Computed values

formula	case	method	remark	result
4H-silicon carbide	Os-on-Si substitution, 4H polytype, charge +2, spin 1, on the quasi-cubic site of Si, about C3v symmetry, nucleus: C with 4 Si at 1.88 to 1.92 Å, 3.1 Å from the atom with the most spin	r2SCAN on HSE06 geometries	in a test radical the isotropic part was over 25% off the all-electron value	isotropic ¹³C hyperfine coupling a -2.05 MHz; axial ¹³C hyperfine coupling b (A∥ = a + 2b) 0.39 MHz
diamond (carbon)	Be substitutional next to a Be substitutional, charge 0, spin 1, about C3v symmetry, nucleus: C with 3 C at 1.51 to 1.52 Å and 1 Be at 1.77 Å, with the most spin, mean of 3 alike	hybrid DFT (HSE06)	-	isotropic ¹³C hyperfine coupling a 44.2 MHz; axial ¹³C hyperfine coupling b (A∥ = a + 2b) 17.6 MHz; net spin on the atom (in its Voronoi cell) 0.293 electrons; net s spin on the atom (in its PAW sphere) 0.018 electrons; net p spin on the atom (in its PAW sphere) 0.193 electrons